First-principles data

* amorphous InGaZnO4 (cooled at 270 K/ps), In atom (bonded to 6 O; 3.59 Å from the defect) at an O vacancy (charge +2; the missing O was bonded to 1 In, 1 Ga and 2 Zn; nearest metals Zn at 1.6 Å, In at 2.3 Å, Zn at 2.3 Å, Ga at 2.7 Å and In at 3.4 Å): DFT-r2SCAN (remark: not checked against measurements; a learned potential made the glass; without the cell's charged background, about 0.2 eV higher per unit of positive charge; with the core hole its sign may differ) initial-state In 1s binding-energy shift (relative to its element's mean in the defect-free film) -0.15 eV, initial-state In 1s binding-energy shift (relative to the same atom without the defect) -0.02 eV